Simulation summary

We ran r²SCAN on C14 Fe2Zr (P = 4.5 GPa) and found that its N(E) within ~0.4 eV of EF is 0.552 states/eV per atom, its spin polarization near the Fermi level is -1.47 % and its largest single-site spin moment (m_max) is 2.487 μ_B. In experiments on Fe2Zr (MgCu2 type, Fd-3m) at ambient pressure, the ordered moment is 1.56 μB (for Fe).
When 39R-CSi (ε_[0001] = +0.75%, uniaxial) is calculated with Tersoff (force field), the E_strain is 0.955 meV atom⁻¹ and the tension-positive uniaxial stress is 3.928 GPa.